Computed values

## YInGa₂N₄ (I4̄)
DD-r²SCANH results
calculated band gap Eg: 2.7 eV

## TiNb₂RuN₄ (Pmm2)
DFT-r2SCAN results
electronic density of states near the Fermi level (within about 0.2 eV): 0.341 states/eV per atom

## ordered In₀.₄Al₀.₆As (I4̄m2), at a pressure of 4 GPa
DFT (LDA) results
atomic volume: 23 A^3/atom

## BaMgCu₂Al₂ (P3̄m1)
HISS+SOC results
calculated band gap Eg: 0.0 eV

## PtTeI₂ (P2₁/m)
DFT-HSE06 results
calculated smallest direct gap: 1.307 eV

## GaAl₂PBi₂ (Imm2)
DFT-PBEsol results
formation enthalpy: 0.0 eV atom⁻¹

## In₂Ga₅Sb₇ (R3m)
MACE-MPA-0 (machine-learned potential) results
atomic volume: 32 A^3/atom

## Li₆InSn (P6̄m2)
DFT-r2SCAN results
intrinsic resistivity at 300 K: 37 μΩ cm

## Sr3CaAu4P4 (C2/m)
DFT-PBEsol results
bulk elastic modulus: 73 GPa

## B₂NP (I4̄2d), -2% uniaxial deformation along [100]
r²SCAN-L results
energy relative to the unstrained structure: 5.034 meV atom⁻¹
σ_uniaxial (tensile > 0): -9.018 GPa

## CuSbSn (P4/nmm)
r²SCAN+rVV10 results
formation enthalpy: 0.1 eV atom⁻¹

## Zr₂VN₃ (Immm)
DFT-PBEsol results
longitudinal wave velocity of the polycrystalline aggregate: 7.987 km s⁻¹
isotropic aggregate VS: 4.542 km s⁻¹
Debye temperature from elastic constants: 678.9 K

## Ti₂MoAlN₂ (Imm2), at a pressure of 4 GPa
DFT-r2SCAN results
lowest ω_opt(Γ) (< 0 if imaginary): 142.2 cm⁻¹

## Cd2Be2STe3 (P3m1)
r²SCAN+SOC results
harmonic mean of the directional hole effective masses: 0.277 m₀

## LaAg2Al2 (I4/mmm), +3% uniaxial strain along [110]
vdW-DF3-opt2 results
remark: without LO-TO splitting
highest optical phonon frequency at Γ: 347 cm⁻¹

## Sb₂OSeS (P1)
DFT-PBEsol results
remark: doubtful: the cells may differ in a second way, such as a distortion that only some of them made, so their differences needn't come from the stated change
atomic volume: 22 A^3/atom